Calculated properties

Within DFT-r2SCAN, KRh(SeO4)2 (R-3) is found to have an average volume of potassium atoms by Bader partitioning of 21.2 Å³, an average volume of rhodium atoms by Bader partitioning of 11.6 Å³, an average volume of selenium atoms by Bader partitioning of 8.5 Å³ and an average volume of oxygen atoms by Bader partitioning of 15.1 Å³.